First-principles data

| Crystal | Symmetry | System | Functional | Remark | Result |
|---|---|---|---|---|---|
| CNC(CH3)NC* → CNC(CH2)NC* + H* on Rh(111) precovered with 9.9 O/nm² | - | surface cell area 1.01 nm² | r2SCAN+rVV10//rev-vdW-DF2 | not checked against measurements; the layer rearranges into a higher form than its reference, and a lower one may exist; the search may have missed a lower arrangement of the layer; the slab's lower magnetic state isn't used | reaction energy (each species adsorbed separately) 1.24 eV |
| Cu_Si substitutional defect at the (110) twin boundary of MnP-type NiSi | - | solute coverage of 1.47 nm⁻² | LAK + Landauer transport | the same calculation in r2SCAN missed its lab check on pure metals' clean boundaries; may not be converged | specific resistance added to the clean boundary's 0.090 fΩ m²; specific resistance 1.27 fΩ m²; mean electron reflection probability 43.3 %; Landauer conductance per area 0.3399 ×10¹⁵ S/m² |
| gas-phase ion-pair formation e⁻ + TaCl3(OMe) → TaCl2(OMe)⁺ + Cl⁻ + e⁻ | - | - | B2GP-PLYP-D3(BJ)//ωB97X-D3(BJ) | not checked against measurements | thermochemical threshold energy at 0 K 7.59 eV |
| gas-phase reaction AsH2(NMe2) → AsH + HNMe2 | - | - | PBE0-D3(BJ) | - | magnitude of the transition state's imaginary frequency 1497 cm-1; As-H distance in the transition state (breaking bond) 1.639 Å; As-N distance in the transition state (breaking bond) 2.021 Å; N-H distance in the transition state (forming bond) 1.402 Å |
| self-supporting (001)-cut sheet of tetragonal anatase (I41/amd) TiO$_{2}$ made up of 6 layers of cations | - | 2×2 slab, coverage of 6 HF per 57 Å² on each face | r2SCAN+rVV10 | not checked against measurements | mean cation Bader charge in cation layer 1 (counted from the surface, mean of both faces) 2.42 e; mean cation Bader charge in cation layer 2 (counted from the surface, mean of both faces) 2.36 e; mean cation Bader charge in cation layer 3 (counted from the surface, mean of both faces) 2.36 e |
| amorphous Zr$_{2}$Al$_{2}$O$_{7}$ with one added Mo atom | - | ensemble mean over amorphous models, lowest-energy site in each | r2SCAN+rVV10 on r2SCAN geometries | not checked against measurements; a learned potential made the glass | transition level above valence band (+6/+5) 0.41 eV; transition level above valence band (+5/+4) 0.98 eV; transition level above valence band (+4/+3) 1.76 eV; transition level above valence band (+3/+2) 2.79 eV; transition level above valence band (+2/+1) 3.12 eV; transition level above valence band (+1/0) 3.33 eV |
| Ir(111) with adsorbed AlH$_{3}$(N(CH$_{3}$)$_{3}$) | - | - | detailed balance with unit sticking on rev-vdW-DF2 | this method missed its lab check on binding energies | log10 of the desorption rate constant in s⁻¹ (200 °C) -29.5; log10 of the desorption rate constant in s⁻¹ (300 °C) -21.4; log10 of the desorption rate constant in s⁻¹ (400 °C) -15.7 |
| SiI adsorbed on Si-terminated hexagonal MoSi2(10-11) | - | - | rev-vdW-DF2 | - | shortest bond from adsorbate Si to surface Si 2.44 Å; shortest bond from adsorbate Si to surface Mo 2.59 Å; Si-I bond length within the adsorbate 2.48 Å |
| electron-impact fragmentation of HfF(NH$_{2}$) gas into the positive ion HfF⁺ and the negative ion NH$_{2}$⁻ | - | - | CCSD(T)//ωB97X-D3(BJ) | not checked against measurements; the spin-orbit correction may lower a closed shell slightly too much | thermochemical threshold energy at 0 K 10.93 eV |
| a single Cu adatom on one layer of pseudomorphic Mo on Ru(0001) | - | - | transition-state theory on PBEsol with r2SCAN+rVV10's prefactor | not checked against measurements; the added element's arrangement is assumed; only a scale, as the barrier is under 3 kT | rate per path of hopping in the easiest direction (100 °C) 1.1e+11 s⁻¹; rate per path of hopping in the easiest direction (250 °C) 2.5e+11 s⁻¹; rate per path of hopping in the easiest direction (400 °C) 3.8e+11 s⁻¹ |
| amorphous SiO$_{2}$ surface with a coverage of 4.1 OH/nm² | - | etch step (*O)SiCl3 + HF(g) → *OH + SiCl3F(g) (HF breaking the last Si-O back bond; once the site has reacted with 2 HCl), 1.45 nm² slab cell, reaction at the Si with starting bonds of 1.61 Å to O and 2.01, 2.03 and 2.04 Å to Cl, of which the 1.61 Å one is cleaved | RPBE//r2SCAN+rVV10 | r2SCAN+rVV10 missed its lab check on barriers; one patch of a glass that a learned potential made; one site of one small amorphous model; the surface is metastable, as it has a lower form | activation barrier (from the adsorbed state) 1.61 eV; transition-state energy (relative to the separated reactants) 1.31 eV; reverse barrier (from the adsorbed products) 1.68 eV |
| gaseous WO2(NMe2)⁺ | - | singlet, cation of: (dimethylamido)dioxotungsten | ωB97X-D3(BJ) | - | W-O distance (center to ligand) 1.684 Å; W-N distance 1.877 Å; N-W-O angle 105 degrees; O-W-O angle 109 degrees |
| gas-phase dissociative ionization e⁻ + SiMe(OSiH3) → Si(OSiH3) + CH3⁺ + 2 e⁻ | - | - | PBE0-D3(BJ)//ωB97X-D3(BJ) | not checked against measurements | thermochemical threshold energy at 0 K 13.06 eV |
| gaseous W(C6H6)2 | - | name: bis(benzene)tungsten | ωB97X-D3(BJ) | - | W-C distance (center to ligand) 2.275 Å; C6H6-W-C6H6 angle 180 degrees |
| α-AlF$_{3}$(01$\bar{1}$2) at its fivefold-coordinated site | - | reaction Al* + 3 F* + THF(g) → Al vacancy + AlF3(THF)(g) at a top Al atom (originally bonded to 5 F), 1.92 nm² surface cell | HSE06-D3(BJ)//r2SCAN+rVV10 | not checked against measurements | overall reaction energy per atom removed 3.55 eV |
| LaRhZn | Pnma | r2SCAN-optimized geometry with lattice parameters b < a < c | hybrid DFT (HSE06) | - | ballistic conductance per area (across the (111) plane) 0.371 ×10¹⁵ S/m² |
| 5-cation-layer free-standing (111) slab of cubic P$\bar{4}$3m ZrO$_{2}$ | - | at -1.5% biaxial strain, bare, held to its symmetry | r2SCAN+rVV10 | not checked against measurements; keeps its phase only while its symmetry is held | surface energy (mean of both faces, relative to the equally strained crystal) 1.27 J/m²; energy relative to the bulk monoclinic (P21/c) phase without strain 448.8 meV per cation; energy above the lowest structure found for this film 8 meV per cation; vacuum level at the polarization's positive face minus that at its negative face -0.07 eV |
| Si$_{2}$N$_{2}$O | - | recoiling O atom, sinoite lattice with c < b < a, 2-fold Si-coordinated site, cell size 200 atoms, temperature 0 K, [0.31 -1 -0.4] knock-on, 80° off the vector to a bonded neighbour, N atom 4.1 Å ahead with a lateral offset of 0.8 Å, one simulation with 13.1 eV transferred to the struck atom | RPBE on r2SCAN geometries | not checked against measurements | potential energy over the perfect crystal's (at the trajectory's highest frame) 9.89 eV |
| Li-Hf co-doped wurtzite AlN with 8.33% Li and 16.7% Hf on the cation sites | - | zero stress, one Al$_{36}$Hf$_{8}$Li$_{4}$N$_{48}$ special quasirandom structure (SQS) | r2SCAN+rVV10 | - | mean Born effective charge of N (perpendicular to c) -2.63 e; mean Born effective charge of N (along c) -2.82 e |
| Ge(100)-(2×1), with one Br on each dimer atom | - | etch step (*Ge)2GeBr2 + HBr(g) → (*Ge)GeBr3 + *GeH (HBr breaking the Ge-Ge back bond; once the site has reacted with 1 Br2), 1.28 nm² cell | r2SCAN+rVV10 | includes the strain of a crowded layer; its k-points omit Γ, so the gap may be too wide; one ligand starts as a bridge to another atom | highest occupied level of the slab (before the step, relative to vacuum) -5.96 eV; lowest unoccupied level of the slab (before the step, relative to vacuum) -4.90 eV |
| Na–Y pair (neutral atoms, isolated) | - | lowest state found, referenced to the free atoms | scalar-relativistic r2SCAN | not checked against measurements | interaction energy (3 Å apart) -0.211 eV |
| amorphous In-Ga-Zn oxide (In:Ga:Zn = 5:1:3) | - | Ga atom (bonded to 4 O at 1.82 to 1.88 Å) (the lower in coupling of 2 such), defect-free, quenched sample 1 | LAK on r2SCAN geometries | such values missed their lab check; a learned potential made the glass | quadrupole coupling C_Q of ⁷¹Ga -13.3 MHz |
| hydrogen-terminated Si(110) surface | - | reaction H* + H* → H2(g) (recombinative desorption) at two bonded surface atoms (Si-H and Si-H), 1.25 nm² surface cell | transition-state theory on r2SCAN+rVV10 | this method missed its lab check on barriers | log10 of the rate constant of crossing the barrier in s⁻¹ (400 °C) -7.3; log10 of the rate constant of crossing the barrier in s⁻¹ (600 °C) -2.5; log10 of the rate constant of crossing the barrier in s⁻¹ (800 °C) 0.5; log10 of the rate constant of crossing the barrier in s⁻¹ (1000 °C) 2.6 |
| Pt2Al | Pnma | r2SCAN structure, axes b < a < c | r2SCAN + SOC | - | mean Fermi velocity 4.96 ×10⁵ m/s |